DFT results

[RPBE//r2SCAN+rVV10] α-quartz SiO2(0001) with 9.7 geminal silanols per nm², reaction O-H* + HfCl4 → O-HfCl3* + HCl (first ligand exchange), surface supercell of 1.44 nm² (remark: r2SCAN+rVV10 missed its lab check on barriers; a higher saddle may lie on the way): activation energy from the adsorbed state = 0.55 eV, apparent barrier referenced to separated reactants = 1.02 eV, Ea,rev (from adsorbed products) = 0.26 eV, maximum uphill energy along the full pathway through desorption, from any state to any later one = 1.02 eV